At the r2SCAN level, FrIrTeO6 (Imma) shows an electron effective mass m_n* (density of states) of 1.3 m_0, an electron effective density of states (Nc) at room temperature of 3.6e+19 cm^-3, an energy separation to the next conduction band of the same spin of 0.04 eV, a hole effective mass of 2.3 m_0, an effective hole mass for density of states calculations of 3.8 m_0 and an effective density of states in the valence band at room temperature of 1.8e+20 cm^-3. According to r2SCAN, Sc2PO (R-3m) has a main component V_zz of the EFG tensor at O of -2.22 ×10²¹ V/m², an EFG asymmetry (O) of 0.00, a size of the O NMR quadrupolar coupling C_Q of 1.37 MHz and a highest nuclear quadrupole resonance frequency of oxygen of 0.412 MHz. According to r2SCAN+rVV10, CsYMgSe3 (P2_1/m) has an electron band mass of 0.63 m_0. According to r2SCAN+U+rVV10, CaFe2Cl8 (C2/c) has a calculated lowest direct bandgap of 2.73 eV.